Computed values

Q: What does DD-PBE0 on HSE06 geometries give for an aluminum substitutional on titanium next to a vacant oxygen site (Al_{Ti}–Va_{O}) in rutile (TiO₂) (charge 0, spin 1/2, about C1 symmetry, nucleus: Ti with 6 O at 1.86 to 2.04 Å, 2.8 Å from the atom with the most spin) (remark: hardly checked against measurements for such a metal; much of the isotropic part may be the PAW potential's error; the orbital term is left out, and may be large)?
A: The ⁴⁷Ti isotropic hyperfine coupling constant is 7.37 MHz.